Calculated properties

| formula | space group | method | density of states N(E) averaged over approximately E_F ± 0.2 eV [states/eV per atom] |
|---|---|---|---|
| Ga2AlP2As | P-3m1 | LDA | 0.433 |